Calculated properties

crystal; system; method; remark; result
the aqueous cleavage of the Si-N bond of Si(OH)3-NHSiH3 (a cluster model of silicon nitride) by water (helped by H2PO4⁻); 3 further explicit waters, etchant at 1 mol/L, associative path; ωB97M-V/SMD//B3LYP-D4; this method missed its lab check; "Gibbs energy change ΔG for forming the prereaction complex from the separated reactants at 25 °C 7.8 kJ/mol; ΔG‡(TS1) vs. separated reactants (Si–O formation, 25 °C) 55.3 kJ/mol; Gibbs free energy at 25 °C of adduct intermediate Int1 referenced to the infinitely separated reactants 40.6 kJ/mol; ΔG(IM2) relative to isolated reactants (adduct, T = 25 °C) 19.2 kJ/mol; free energy of the third transition state (Si-N bond breaking) with respect to the isolated reactants at 25 °C 32.6 kJ/mol; ΔG of the product complex vs. separated reactants (25 °C) -22.3 kJ/mol"
aq. Br2 oxidation of In(OH)2(H2O)-AsH2 (In-As bond, InAs cluster model); multistep oxidation in 1 M etchant with 3 extra explicit solvent waters; PBE0-D3(BJ)/SMD//B3LYP-D4; "this method missed its lab check; includes the metal's uptake of water; the metal may hold too few waters"; "Gibbs energy change ΔG for forming the prereaction complex from the separated reactants at 25 °C 1.3 kJ/mol; Gibbs energy of the intermediate relative to the separated reactants (with the bond whole and no new group other than water on the metal after the oxidant has split, 25 °C) -160.8 kJ/mol; ΔG of the product complex vs. separated reactants (25 °C) -242.8 kJ/mol"
aqueous cleavage of the In-O bond of In(OH)2(H2O)-OZn(OH)(H2O)2 (a cluster model of an oxide of In, Ga, Zn or Sn, such as IGZO or ITO) by F⁻; 3 additional explicit H₂O, etchant at 1 mol L⁻¹, path starting with binding of the new group at the metal center; r²SCAN-D4/SMD//B3LYP-D4; "this method missed its lab check; includes the metal's uptake of water; the metal may hold too few waters; forms with a further bridge, which can be much lower, were left out"; "Gibbs energy change ΔG for forming the prereaction complex from the separated reactants at 25 °C -15.8 kJ/mol; ΔG‡(TS1) vs. separated reactants (In–F formation, 25 °C) 11.3 kJ/mol; ΔG(separated reactants → intermediate) at 25 °C, with the bond still intact and a new ligand other than water on the metal -18.1 kJ/mol; Gibbs energy of the In–O cleavage transition state (TS2) at 25 °C measured from the reactants at infinite separation 20.3 kJ/mol; ΔG of the product complex vs. separated reactants (25 °C) -10.8 kJ/mol"
aqueous cleavage of the Si-O bond of Si(OH)2-O in the ring Si(OH)2O(Si(OH)2O) (a cluster model of strained SiO2) by HF2⁻; microsolvated by 3 extra waters, 1 mol/L etchant, associative route; ωB97M-V/C-PCM//B3LYP-D4; this method missed its lab check; "Gibbs energy change ΔG for forming the prereaction complex from the separated reactants at 25 °C -6.0 kJ/mol; ΔG‡(TS1) vs. separated reactants (Si–F formation, 25 °C) 10.9 kJ/mol; ΔG_IM relative to the sum of the isolated reactants (adduct intermediate, T = 25 °C) -46.9 kJ/mol; ΔG_TS2 (Si-O breaking + H transfer, T = 25 °C, relative to the free reactants) -42.6 kJ/mol; ΔG of the product complex vs. separated reactants (25 °C) -103.8 kJ/mol"
Si-Ge bond breaking by H2O in the water-solvated SiH2(OH)-Ge(GeH3)3 cluster model of SiGe; direct reaction in pure water with 3 more waters included explicitly, no intermediate adduct; LC-ωPBE-D3(BJ)/SMD//B3LYP-D4; this method missed its lab check; "Gibbs energy change ΔG for forming the prereaction complex from the separated reactants at 25 °C 16.3 kJ/mol; Gibbs free energy of the first transition state (Si–O formation, Si–Ge cleavage and H transfer) relative to the separated reactants at 25 °C 87.7 kJ/mol; ΔG of the intermediate vs. separated reactants (bond broken, new group bound to the center, 25 °C) 69.0 kJ/mol; G(TS2) − G(separated reactants) for H transfer at 25 °C 64.8 kJ/mol; ΔG of the product complex vs. separated reactants (25 °C) -56.2 kJ/mol"
acid hydrolysis of the Zr–N bond by aqueous H3O⁺ in the Zr(OH)3-NH2 cluster model of an oxidized zirconium nitride surface; reactants plus 3 explicit H2O, etchant conc. 1 M, hydrolysis route; r²SCAN-D4/SMD//B3LYP-D4; "this method missed its lab check; includes the metal's uptake of water; the metal may hold too few waters"; "Gibbs energy change ΔG for forming the prereaction complex from the separated reactants at 25 °C -118.1 kJ/mol; Gibbs free energy of activation for Zr–N bond cleavage at 25 °C relative to the separated reactants -69.1 kJ/mol; ΔG of the product complex vs. separated reactants (25 °C) -110.3 kJ/mol"
the aqueous cleavage of the Si-N bond of Si(NH2)3-N(SiH3)2 (a cluster model of silicon nitride) by NH3; 3 further explicit waters, etchant at 1 mol/L, associative path; PBE0-D3(BJ)/SMD//B3LYP-D4; this method missed its lab check; "Gibbs energy change ΔG for forming the prereaction complex from the separated reactants at 25 °C 15.0 kJ/mol; G_rel of the Si–O bond-forming, H-transfer transition state TS1 (25 °C, zero at separated reactants) 88.0 kJ/mol; Gibbs free energy at 25 °C of adduct intermediate Int1 referenced to the infinitely separated reactants 3.8 kJ/mol; ΔG(IM2) relative to isolated reactants (adduct, T = 25 °C) 64.6 kJ/mol; Gibbs free energy change from the isolated reactants to the third transition state (coupled Si-N cleavage and H transfer) at 25 °C 112.4 kJ/mol; ΔG of the product complex vs. separated reactants (25 °C) 23.8 kJ/mol"
cleavage of the Si–Ge bond by aqueous HF2⁻ in the SiH(GeH3)F-GeH3 cluster model of SiGe; microsolvated by 3 extra waters, 1 mol/L etchant, associative route; LC-ωPBE-D3(BJ)/SMD//B3LYP-D4; this method missed its lab check; "Gibbs energy change ΔG for forming the prereaction complex from the separated reactants at 25 °C 25.7 kJ/mol; Gibbs free energy at 25 °C of adduct intermediate Int1 referenced to the infinitely separated reactants 20.4 kJ/mol; Gibbs free energy of the second intermediate (bond cleaved, new group on the central atom) relative to the separated reactants at 25 °C 68.4 kJ/mol; third transition-state free energy at 25 °C for silicon–fluorine bond formation with hydrogen transfer, referenced to infinitely separated reactants 69.0 kJ/mol; relative free energy ΔG of the bond-cleaved intermediate Int3 bearing a new group on the centre at 25 °C (separated reactants taken as zero) 58.8 kJ/mol; G(TS4) − G(separated reactants) at 25 °C (TS4 involving 2 H transfers) 56.6 kJ/mol"
aqueous Al(OH)2(H2O)-NHAl(OH)2(H2O) + HCl reaction (Al–N cleavage, AlN cluster model); pathway with the new ligand coordinating to the metal first, 3 additional explicit waters, preformed etchant complex at 1 mol/L; PBE0-D3(BJ)/SMD//B3LYP-D4; "this method missed its lab check; includes the metal's uptake of water; the metal may hold too few waters; forms with a further bridge, which can be much lower, were left out"; "Gibbs energy change ΔG for forming the prereaction complex from the separated reactants at 25 °C -32.8 kJ/mol; ΔG‡(TS1) vs. separated reactants (Al–Cl formation, 25 °C) -11.5 kJ/mol; ΔG(separated reactants → intermediate) at 25 °C, with the bond still intact and a new ligand other than water on the metal -17.2 kJ/mol; Gibbs energy of the Al–N cleavage transition state (TS2) at 25 °C measured from the reactants at infinite separation 18.5 kJ/mol; ΔG of the product complex vs. separated reactants (25 °C) -64.4 kJ/mol"
the aqueous cleavage of the Si-O bond of Si(OH)3-OB(OH)3⁻ (a cluster model of borosilicate glass) by OH⁻; 3 further explicit waters, etchant at 1 mol/L, associative path; ωB97M-V/C-PCM//B3LYP-D4; "this method missed its lab check; continuum solvation is poor at so high a charge"; "Gibbs energy change ΔG for forming the prereaction complex from the separated reactants at 25 °C -3.0 kJ/mol; ΔG‡(TS1) vs. separated reactants (Si–O formation, 25 °C) 55.4 kJ/mol; ΔG_IM relative to the sum of the isolated reactants (adduct intermediate, T = 25 °C) 37.8 kJ/mol; ΔG_TS2 (Si-O breaking + H transfer, T = 25 °C, relative to the free reactants) 50.1 kJ/mol; ΔG of the product complex vs. separated reactants (25 °C) 5.9 kJ/mol"
aqueous reaction in which H2O2 oxidizes the germanium cluster model GeH(GeH3)2-H at its Ge–H bond; 3 additional explicit water molecules, 1 M etchant, single-step oxidation; ωB97M-V/C-PCM//B3LYP-D4; this method missed its lab check; "Gibbs energy change ΔG for forming the prereaction complex from the separated reactants at 25 °C 42.7 kJ/mol; ΔG of the product complex vs. separated reactants (25 °C) -321.5 kJ/mol"
the aqueous cleavage of the In-O bond of In(OH)2(H2O)-OIn(OH)2(H2O) (a cluster model of In2O3) by HO2⁻ (keeping its O-O bond); 3 further explicit waters, etchant at 1 mol/L, a path on which the metal first binds the new group; r²SCAN-D4/SMD//B3LYP-D4; "this method missed its lab check; includes the metal's uptake of water; the metal may hold too few waters; forms with a further bridge, which can be much lower, were left out"; "Gibbs energy change ΔG for forming the prereaction complex from the separated reactants at 25 °C -71.2 kJ/mol; Gibbs free energy of the first intermediate (bond intact, new non-water ligand on the metal) relative to the separated reactants at 25 °C -72.6 kJ/mol; ΔG‡ of TS2 (2 H transfers) measured from the separated reactants at 25 °C -77.7 kJ/mol; Gibbs free energy change at 25 °C from the separated reactants to the second intermediate, with the bond intact and a new non-water ligand on the metal center -82.8 kJ/mol; free energy of the third transition state (In-O bond breaking) with respect to the isolated reactants at 25 °C -41.8 kJ/mol; ΔG of the product complex vs. separated reactants (25 °C) -49.2 kJ/mol"
the aqueous cleavage of the Si-Cl bond of Si(SiH3)3-Cl (a cluster model of silicon after a halogen's etch) by F⁻; no further explicit waters, etchant at 1 mol/L, direct path with no adduct; PBE0-D3(BJ)/SMD//B3LYP-D4; "this method missed its lab check; with so few waters the separated reactants lie too high, so the etchant seems too reactive"; "Gibbs energy change ΔG for forming the prereaction complex from the separated reactants at 25 °C 17.0 kJ/mol; ΔG of the product complex vs. separated reactants (25 °C) -96.5 kJ/mol"
hydrolysis of the Si-Si bond in Si(SiH3)(OH)2-SiH3 (a cluster model of silicon) in aqueous solution; direct reaction in pure water with 3 more waters included explicitly, no intermediate adduct; LC-ωPBE-D3(BJ)/SMD//B3LYP-D4; this method missed its lab check; "Gibbs energy change ΔG for forming the prereaction complex from the separated reactants at 25 °C 10.3 kJ/mol; ΔG‡ relative to separated reactants at 25 °C (TS1: Si–O forming, Si–Si breaking, H transfer) 101.0 kJ/mol; ΔG of the intermediate vs. separated reactants (bond broken, new group bound to the center, 25 °C) 87.5 kJ/mol; G(TS2) − G(separated reactants) for H transfer at 25 °C 84.6 kJ/mol; ΔG of the product complex vs. separated reactants (25 °C) -87.2 kJ/mol"
the aqueous oxidation of the Si-H bond of Si(SiH3)(CH3)(OH)-H (a cluster model of silicon with carbon) by peracetic acid; 3 further explicit waters, etchant at 1 mol/L, multistep oxidation; ωB97M-V/SMD//B3LYP-D4; this method missed its lab check; "Gibbs energy change ΔG for forming the prereaction complex from the separated reactants at 25 °C 19.0 kJ/mol; ΔG‡(TS1) vs. separated reactants (Si–O formation, 25 °C) 98.2 kJ/mol; ΔG_IM relative to the sum of the isolated reactants (adduct intermediate, T = 25 °C) 82.9 kJ/mol; Gibbs free energy of TS2 (H–O bond formation, Si–H and O–O bond cleavage) relative to the separated reactants at 25 °C 119.4 kJ/mol; ΔG of the product complex vs. separated reactants (25 °C) -436.2 kJ/mol"
H3PO4-induced Hf–N bond rupture in the oxidized hafnium nitride surface model Hf(OH)3-NHHf(OH)3 under aqueous conditions; 3 additional explicit H₂O, etchant at 1 mol L⁻¹, path starting with binding of the new group at the metal center; r²SCAN-D4/SMD//B3LYP-D4; "this method missed its lab check; includes the metal's uptake of water; the metal may hold too few waters; forms with a further bridge, which can be much lower, were left out"; "Gibbs energy change ΔG for forming the prereaction complex from the separated reactants at 25 °C -142.6 kJ/mol; ΔG‡(TS1) vs. separated reactants (Hf–O formation, 25 °C) -129.6 kJ/mol; ΔG(separated reactants → intermediate) at 25 °C, with the bond still intact and a new ligand other than water on the metal -201.4 kJ/mol; ΔG of the product complex vs. separated reactants (25 °C) -251.4 kJ/mol"